We ran r²SCAN on MoSiC$_{2}$ (P3m1) and found that its lattice parameter a is 3.112 angstrom, its length of lattice vector c is 5.543 angstrom, its volumetric mass density is 5.290 g/cm³, its mean nearest-neighbor separation is 1.930 angstrom, its shortest Mo nearest-neighbour distance is 2.022 angstrom and its longest Mo–neighbour distance in the first coordination sphere is 2.118 angstrom.
When Ni$_{2}$CoPtGe$_{2}$Si$_{2}$ (Pm) is calculated with GGA-PBEsol, the lattice parameter a is 5.281 angstrom, the length of lattice vector b is 3.415 angstrom, the length of lattice vector c is 5.817 angstrom, the volumetric mass density is 9.068 g/cm³, the mean nearest-neighbor separation is 2.310 angstrom and the conventional-cell β is 90.59 degrees.